Computed values

Compound & Symmetry & System & Functional & Result \\
\hline
ZnMg2As2 & P3m1, no. 156 & (0001) in-plane biaxial strain of -0.75% & DFT-LDA & volume 19.2 Å³/atom \\
InNbF6 & Fm-3m & - & DFT (PBEsol) & volume 24.9 Å³/atom \\
V3WS8 & P-6m2, no. 187 & - & r2SCAN+D3(BJ) & density of states within about 0.4 eV of the Fermi level 0.206 states/eV per atom; spin polarisation near the Fermi level -53.37 %; largest spin moment on one atom 0.950 μB \\
SiSSe & I212121 & - & HSE06 hybrid DFT & theoretical smallest direct gap 3.571 eV \\